{"formula": "half-Heusler titanium cobalt antimonide", "case": "uniaxial ε_[110] = +2.4%, ε⊥ = 0", "xc": "r2SCAN", "E(ε) − E(0) [meV/atom]": 7.541, "uniaxial stress (tension positive) [GPa]": 5.883}